Computed values

At the rev-vdW-DF2 level, Si2Cl6 adsorbed on Si-terminated Mo3Si(110) precovered with 7.4 Cl per nm² (1.35 nm² cell) shows an adsorbate Cl–Si bond length of 2.05 angstrom and a Si-Si bond length of the adsorbed species of 2.35 angstrom.